Simulation summary

| formula | symmetry | system | method | remark | result | experiment |
|---|---|---|---|---|---|---|
| hexagonal intermetallic Pd₅Zn | P-62m | - | GGA-PBEsol | - | DOS within ~0.2 eV of E_F 1.404 states/eV per atom; VRH shear modulus G 52.02 GPa; VRH-averaged elastic modulus E 143.0 GPa; C11 269.9 GPa; C12 162.6 GPa; C13 140.7 GPa | - |
| Nb5Mn | Cmmm | - | revTPSS | - | DOS within ~0.2 eV of E_F 0.971 states/eV per atom | - |
| Zn2GaAl | C2/m | at 16 GPa | AM05 | - | DOS within ~0.2 eV of E_F 0.276 states/eV per atom; mean Fermi velocity ⟨v_F⟩ 13.87 10⁵ m/s | - |
| cubic vanadium oxide (VO₂) | Fm-3m | - | SCAN+rVV10 | - | DOS within ~0.2 eV of E_F 0.632 states/eV per atom; mean Fermi velocity ⟨v_F⟩ 1.477 10⁵ m/s; spin polarization near the Fermi level 100 %; largest on-site spin moment 1.165 μB | - |
| trigonal barium rhodium oxide (BaRh₂O₆) | P-31m | - | WC | - | DOS within ~0.2 eV of E_F 0.658 states/eV per atom | - |
| Y3AgGa2 | P4/mmm | on the lattice of Sc3AgGa2 | GGA-PBEsol | - | DOS within ~0.2 eV of E_F 0.662 states/eV per atom | - |
| tetragonal titanium niobium antimonide (Ti₂NbSb) | P4/mmm | - | r²SCAN | - | DOS within ~0.2 eV of E_F 0.729 states/eV per atom; mean Fermi velocity ⟨v_F⟩ 3.415 10⁵ m/s; intraband plasma frequency ω_p (isotropic average) 3.877 eV; basal-plane Drude plasma energy ħω_p 3.616 eV; ω_p ∥ c 4.353 eV; direction-averaged resistivity scaling figure of merit (ρ_0λ) 13.42 10⁻¹⁶ Ω m² | - |
| trigonal cobalt indium germanide (Co₂In₂Ge) | P-3m1 | - | GGA-PBEsol | - | DOS within ~0.2 eV of E_F 0.725 states/eV per atom; VRH shear modulus G 59.94 GPa; VRH-averaged elastic modulus E 156.2 GPa; C11 210.7 GPa; C12 112.5 GPa; C13 94.37 GPa | - |
| D022 VPt3 | I4/mmm | +3% biaxial strain in the (100) plane, other dimensions held | LDA | - | DOS within ~0.2 eV of E_F 1.023 states/eV per atom; mean Fermi velocity ⟨v_F⟩ 2.892 10⁵ m/s; spin polarization near the Fermi level 24.20 %; largest on-site spin moment 0.523 μB | unstrained VPt3 (phase not stated): ordered moment 1 μB (for V, 1.7 K, atomically ordered) |
| ZnGdPtGe2 | I-4m2 | on the lattice of MgGdPtGe2 | HSE | - | DOS within ~0.2 eV of E_F 0.171 states/eV per atom; spin polarization near the Fermi level -8.47 %; largest on-site spin moment 7.132 μB | - |
| orthorhombic PdHfGeSi | Pmn2₁ | in the unit cell of TiPdGeSi | r²SCAN | - | DOS within ~0.2 eV of E_F 0.342 states/eV per atom | - |
| tetragonal intermetallic Rh₂CuAl | P4/mmm | - | GGA-PBEsol | - | DOS within ~0.2 eV of E_F 0.989 states/eV per atom; mean Fermi velocity ⟨v_F⟩ 2.855 10⁵ m/s | - |
| tetragonal platinum indium silicide (Pt₆InSi) | P4/mmm | - | MVS | - | DOS within ~0.2 eV of E_F 0.496 states/eV per atom | - |
| tetragonal Nb₃MoC₂N₂ | P4/mmm | - | GGA-PBEsol | - | DOS within ~0.2 eV of E_F 0.425 states/eV per atom; VRH shear modulus G 174.8 GPa; VRH-averaged elastic modulus E 447.0 GPa; C11 722.2 GPa; C12 172.2 GPa; C13 132.8 GPa | - |
| tetragonal intermetallic NbPt | P4/nmm | in the unit cell of WPt | HSEsol | - | DOS within ~0.2 eV of E_F 0.437 states/eV per atom; mean Fermi velocity ⟨v_F⟩ 6.596 10⁵ m/s | - |
| cubic rubidium sodium calcium fluoride (Rb₂NaCaF₆) | Fm-3m | at p = 9 GPa | r²SCAN | doubtful: a missing or small moment may come from starting with too little spin, or none | DOS within ~0.2 eV of E_F 1.804 states/eV per atom | - |
| hexagonal intermetallic Y₃PdIn₂Al₃ | P-62m | - | optPBE-vdW | - | DOS within ~0.2 eV of E_F 0.319 states/eV per atom | - |
| orthorhombic strontium palladium platinum germanide (Sr₂PdPtGe₆) | Amm2 | - | TASK | - | DOS within ~0.2 eV of E_F 0.311 states/eV per atom | - |
| tetragonal intermetallic W₂IrPt | P4/mmm | - | GGA-PBEsol | - | DOS within ~0.2 eV of E_F 0.573 states/eV per atom; mean Fermi velocity ⟨v_F⟩ 4.804 10⁵ m/s; VRH shear modulus G 189.4 GPa; VRH-averaged elastic modulus E 479.9 GPa; intraband plasma frequency ω_p (isotropic average) 5.956 eV; basal-plane Drude plasma energy ħω_p 6.653 eV | - |
| rhombohedral intermetallic Ta₂CoAl₃ | R-3m | - | HSE | - | DOS within ~0.2 eV of E_F 0.508 states/eV per atom; VRH shear modulus G 110.7 GPa; VRH-averaged elastic modulus E 277.7 GPa; C11 315.7 GPa; C12 124.3 GPa; C13 112.0 GPa | - |
| TiNbRu4Al2 | P4/mmm | - | GGA-PBEsol | - | DOS within ~0.2 eV of E_F 0.622 states/eV per atom; VRH shear modulus G 110.3 GPa; VRH-averaged elastic modulus E 286.5 GPa; C11 383.3 GPa; C12 165.3 GPa; C13 164.9 GPa | - |
| cubic calcium zinc germanide (CaZnGe) | F-43m | in the unit cell of CaZnSn | HSE | - | DOS within ~0.2 eV of E_F 0.057 states/eV per atom | - |
| Ga5PBi2Sb2 | R3m | - | r²SCAN+rVV10+SOC | - | DOS within ~0.2 eV of E_F 0.060 states/eV per atom | - |
| tetragonal intermetallic MoRuCu | I4mm | in the unit cell of TaRuCu | GGA-PBEsol | - | DOS within ~0.2 eV of E_F 1.157 states/eV per atom; mean Fermi velocity ⟨v_F⟩ 2.135 10⁵ m/s; intraband plasma frequency ω_p (isotropic average) 3.593 eV; basal-plane Drude plasma energy ħω_p 3.714 eV; ω_p ∥ c 3.339 eV; direction-averaged resistivity scaling figure of merit (ρ_0λ) 10.79 10⁻¹⁶ Ω m² | - |